First-principles data

HSEsol predicts that RuSrTeO6 (P312) ([0001] axis strained by -2.4%, remaining dimensions unchanged) has a net magnetic moment μ of 0.22 μ_B/atom.
LDA predicts that Cr2SiMoC4 (P3m1) (on the lattice of Ti2SiMoC4) has a net magnetic moment μ of 0.51 μ_B/atom.
PBEsol+SOC predicts that FeMo2 (P-3m1) (2.5 GPa) has a net magnetic moment μ of 0.66 μ_B/atom.
LDA gives L12 CrPt3 (Pm-3m) a net magnetic moment μ of 0.65 μ_B/atom. When CrPt3 (Pm-3m) is measured, the saturation moment per atom is 0.545 μB (Cu3Au type, 0 K, ordered state).